Simulation summary

crystal  symmetry  case  method  remark  result
gas-phase dissociative ionization e⁻ + NMe3 → CH2NMe2 + H⁺ + 2 e⁻  -  parent molecule: trimethylamine  CCSD(T)//ωB97X-D3(BJ)  -  thermochemical threshold energy at 0 K 17.52 eV
gas-phase reaction Pd(CO)4 → Pd(CO)3 + CO  -  -  PBE0-D3(BJ)  -  Pd-C distance to the leaving ligand in the reactant 2.001 Å; total Wiberg-Mayer bond order to the leaving ligand 0.56; relaxed force constant of the bond that breaks 129 N/m; Bader charge on the leaving ligand in the reactant -0.08 e; electronic dissociation energy to unrelaxed fragments 105 kJ/mol
a-Si3N4 with an areal density of 4.3 per nm² for NH2 and 4.3 per nm² for NH  -  bis(cyclopentadienyl)ruthenium adsorbed, 1.16 nm² cell, gas at 10 Pa  transition-state theory on rev-vdW-DF2//r2SCAN+rVV10  not checked against measurements; one patch of a glass that a learned potential made; the slab has a lower form  log10 of the equilibrium fractional coverage by the intact molecule, ignoring reactions (250 °C) -6.8
a free-standing (100) film of 2 cation layers cut from antipolar orthorhombic (Pbca) HfO2  -  indexed on a 10.0 × 5.2 × 5.0 Å cell, bare  r2SCAN+rVV10  not checked against measurements; the k-mesh can miss a band edge  ionisation energy (mean of both faces) 7.52 eV; electron affinity (mean of both faces) 3.12 eV; calculated band gap (counting any surface states) 4.39 eV
amorphous phase of In-Ga-Zn-O with 3:1:2 cation stoichiometry  -  In atom (neighbours O at 2.18, 2.19, 2.20, 2.26 and 2.38 Å; H at 1.79 Å; nearest metal Zn at 3.04 Å; 1.79 Å from the defect) at an O vacancy holding one H (charge +1; as H on metal; the missing O was bonded to 3 In; nearest metals In at 2.0 Å, In at 2.3 Å, In at 2.5 Å, Zn at 3.6 Å and In at 3.7 Å)  LAK ΔSCF on r2SCAN geometries  not checked against measurements; a learned potential made the glass; without the cell's charged background, about 0.2 eV higher per unit of positive charge  core-level In 3d binding-energy shift (relative to its element's mean in the defect-free film) -0.15 eV
dimerized Si(100) (2×1) with a monolayer of Cl, one on each dimer atom  -  O atom (in Cl2MoO2; bonded to Mo, and to Si of the surface) of reacted MoO2Cl2 (turned into Cl3MoO2 (with Cl from the slab, on Si)), coverage 0.85 per nm²  r2SCAN on r2SCAN+rVV10 geometries  other products may be lower; less sure, as electrons probably drifted into a level that the hole pulls down  Bader charge of O (with the core hole, counting its charge) -0.84 e; adsorbate's gain of Bader electrons with the core hole (which overstates the charge transfer) 0.45
reaction Ni(Me-amd)* + H* → Ni* + HMe-amd* on Ni(111)  -  HMe-amd: N,N'-dimethylacetamidine, Me-amd: N,N'-dimethylacetamidinate  rev-vdW-DF2  this method missed its lab check  activation barrier from the separately adsorbed reactants 1.21 eV
molybdenum carbide Mo2C  #60  migration of the H interstitial, no tunneling, in the fastest direction, along [001]  RPBE + harmonic transition-state theory on rescaled r2SCAN geometries and vibrations  not checked against measurements  log10 of the diffusivity in m²/s (100 °C) -14.4; log10 of the diffusivity in m²/s (400 °C) -10.7; log10 of the diffusivity in m²/s (800 °C) -9.1; activation energy of diffusion (Arrhenius slope at 400 °C) 0.59 eV; log10 of the diffusion prefactor D0 in m²/s (400 °C) -6.3
wurtzite AlN alloyed with In at 33.3% of the cation sites  -  (0001) film at -3% biaxial strain, one quasi-random Al32In16N48 cell, single domain  r2SCAN+rVV10  this method missed its lab check  piezoelectric constant d33,f of a clamped film (along its normal) 2.14 pm/V
an extra Rh atom in organosilicate glass (SiCOH) with one methyl group to each Si  -  charge +1, Fermi level at mid-gap, mean over cells' lowest sites  DD-PBE0 on r2SCAN geometries  not checked against measurements; the glass is a bond-switching model; this method may prefer other sites  solution energy (against a free Rh atom) -1.14 eV
conversion of adsorbed CH3N(CH2)CH3 and adsorbed oxygen into adsorbed CH3N(CH2)CH2 and adsorbed OH on Mo(110)  -  -  harmonic transition-state theory on optB88-vdW//rev-vdW-DF2  the same calculation in rev-vdW-DF2 missed its lab check on barriers  log10 of the forward rate constant in s⁻¹ (200 °C, per site at unit coverages) -1.1; log10 of the forward rate constant in s⁻¹ (300 °C, per site at unit coverages) 1.3; log10 of the forward rate constant in s⁻¹ (400 °C, per site at unit coverages) 2.9; log10 of the backward rate constant in s⁻¹ (300 °C, per site at unit coverages) 7.2
wurtzite AlN alloyed with Y at 8.33% of the cation sites  -  (0001) film at 0% biaxial strain, one quasi-random Al44Y4N48 cell  LDA  not checked against measurements  static permittivity perpendicular to c (at fixed strain) 8.77; static permittivity along c (at fixed strain) 10.69